Pd8Pt3Mg2 in P-1 by PBEsol → ΘD (elastic) 307.1 K
Tl2LaAcSe4 in P2/m by r2SCAN → ΘD (elastic) 174.8 K
GaAl2As3 in Pmn21 by PET-OMAD-S (machine-learned potential) → ΘD (elastic) 343.5 K
RhMnTe in F-43m by PBEsol → ΘD (elastic) 230.4 K
InAl2YN4 in P2/m by PET-OMat-S+D3(BJ) (machine-learned potential) → ΘD (elastic) 682.1 K
MgCa3S2O2 in Cmmm by MACE-MPA-0 (machine-learned potential) → ΘD (elastic) 551.0 K
Ca4PoTe3 in Pm-3m by HSE06 → ΘD (elastic) 235.0 K
Al2SiSe in I-42d by PBEsol → ΘD (elastic) 383.6 K
Ta2CoMnCa4O12 in P-1 by SevenNet-0 (machine-learned potential) → ΘD (elastic) 423.1 K
SnSrS3 in R-3 by PBEsol → ΘD (elastic) 243.5 K
Al2Zn2Mg7 in C2/m by PBEsol → ΘD (elastic) 337.0 K
BaCa4Se5 in C2/m by PET-OMAD-S (machine-learned potential) → ΘD (elastic) 288.5 K
GaCuPt4 in C2/m by PBEsol → ΘD (elastic) 282.1 K
LaN2 in C2/c by PBEsol → ΘD (elastic) 368.0 K
Gd4Rb3CsSe8 in R-3m by PET-OMat-S (machine-learned potential) → ΘD (elastic) 201.4 K
InScN2 in Pmc21 by PBEsol → ΘD (elastic) 392.5 K
Ta5Pt in Cmmm by MACE-MPA-0 (machine-learned potential) → ΘD (elastic) 243.2 K
ZnMg3S3Te in Pm by PET-MAD-S 1.6 (machine-learned potential) → ΘD (elastic) 286.5 K
Y2Ag2Ga3 in C2/m by r2SCAN → ΘD (elastic) 305.9 K
Bi3Ca3As2PSe3 in Cm by MACE-MPA-0 (machine-learned potential) → ΘD (elastic) 243.4 K
RbCsBr2F2 in Cmcm by r2SCAN → ΘD (elastic) 152.8 K
Hg7MgS2Te6 in Pm by PET-OMat-S (machine-learned potential) → ΘD (elastic) 133.2 K
Ga3AlP2As2 in Fmm2 by PBEsol → ΘD (elastic) 389.0 K
Zr2PtSi2Ge in Pmn21 by PBEsol → ΘD (elastic) 370.1 K
orthorhombic PtSi by r2SCAN → ΘD (elastic) 335.4 K
Hf5Ti3C8 in C2/m by PET-OMat-S (machine-learned potential) → ΘD (elastic) 542.3 K
Mo13NbTa2 in P4/mmm by r2SCAN → ΘD (elastic) 434.3 K
MgGa2Se2Te2 in C2 by PBEsol → ΘD (elastic) 205.0 K
MgZnSi2As4 in Ama2 by SevenNet-0 (machine-learned potential) → ΘD (elastic) 218.1 K
NiIr in I41/amd by PBEsol → ΘD (elastic) 424.8 K
Pt3Ni3CoFe in C2/m by EAM (force field) → ΘD (elastic) 281.2 K
WTa3 in P4/mmm by PET-MAD-S 1.6 (machine-learned potential) → ΘD (elastic) 205.0 K